DFT results

(101)-oriented tetragonal PtTe surface (No. 131), 6.8 Å film
functional: HSE06
remark: doubtful: it includes the strain energy of another functional's geometry
surface energy: 0.6 J m⁻²

Zr3IrRhAuZn3 (P3), Li substituting for Zn, 1 in 9
functional: r2SCAN
a-axis length: 7.276 Å
c lattice constant: 3.382 Å
average bond length at the dopant site (4 nearest neighbors): 2.636 Å
lattice volume change on a per-atom basis: 0.008 %

trigonal Cu3Co7 (No. 156)
functional: r2SCAN
D(E) averaged from about 0.4 eV below to about 0.4 eV above EF: 0.658 states/eV per atom
spin polarisation in the vicinity of the Fermi level: -59.19 %
maximum spin magnetic moment on a single atom: 1.791 μ_B

tetragonal NbFePb2O6 (No. 139), substitutional Tl on the Pb site (TlPb), 1 in 6
functional: HSE12s
remark: not the ground state
maximum spin magnetic moment on a single atom: 4.283 μ_B

tetragonal NiCoY2B2N2 (No. 115), neutral antisite B on the N sublattice (BN), 32-atom cell, from the pure elements
functional: HSE06
remark: doubtful: it includes the strain energy of another functional's geometry
formation energy: 3.4 eV

Mg6PtAg2 (P-3m1), (10-11) surface, 3.7 Å film
functional: r2SCAN
remark: doubtful
D(E) averaged from about 0.2 eV below to about 0.2 eV above EF: 0.462 states/eV per atom

triclinic ordered Si0.5Ge1.5N2O (No. 1)
functional: B1WC
calculated widest gap in the density of states around EF: 4.786 eV
calculated occupied-unoccupied gap: 4.786 eV

orthorhombic ordered Mg0.25Zn0.75Se0.5S0.5 (No. 35)
functional: PET-OMat-S (machine-learned potential)
bulk modulus B0: 58 GPa